We ran HSE06@PBE on the (11-20) face of MgZn2Te3 (magnesium zinc telluride) in P3m1 (film 4.4 angstroms in thickness) and found that its electron affinity χ is 2.75 eV.
When the (100) surface of SnGeO4 in Cmmm (6.5 Å film) is calculated with RPBE, the electron affinity χ is 6.88 eV.
When the (100) face of GaPO4 in I-4 (film 9.9 angstroms in thickness) is calculated with WC, the electron affinity χ is 5.20 eV.
We ran PBE0+D3(BJ)-ATM on the (010) face of NbVO5 (niobium vanadium oxide) in Cm (film 7.4 angstroms in thickness) and found that its electron affinity χ is 4.26 eV.
When the (100) surface of monoclinic GaAlO3 in C2/m (17.5 Å film) is calculated with PBE, the electron affinity χ is 3.56 eV.
When a 2D sheet of 2H-WSSe (thickness 1 layer) is calculated with LDA (remark: doubtful), the electron affinity χ is 3.56 eV.
We ran PBE on the (11-20) face of ordered HgS0.5Se0.5 in P3m1 (film 4.3 angstroms in thickness) and found that its electron affinity χ is 4.16 eV.
When the (11-20) surface of Ga2AlP2As in P3m1 (5.9 Å film) is calculated with PBEsol, the electron affinity χ is 5.09 eV.
We ran PBEsol on the (100) surface of SnPbGe2 in Pmn21 (4.4 Å film) and found that its electron affinity χ is 4.22 eV.
When the (010) surface of BeCd4Se2Te3 in Cm (4.3 Å film) is calculated with r2SCAN, the electron affinity χ is 3.33 eV.
We ran HSE06@PBE on the (11-20) face of ordered Cs0.5Na0.5Cl in R-3m (film 11.1 angstroms in thickness) and found that its electron affinity χ is 1.22 eV.
As measured, SiO2 (amorphous) has an electron affinity of 0.9 eV (300 K, approximate). When the (110) face of stishovite (SiO2) (film 9.0 angstroms in thickness) is calculated with PBE+D3, the electron affinity χ is 4.32 eV.